DFT results

Task: estimate the optB86b-vdW result for trigonal Co₅Ru₂Ge₂Si₂ [P3m1].
Answer: magnetic moment 0.18 μB per atom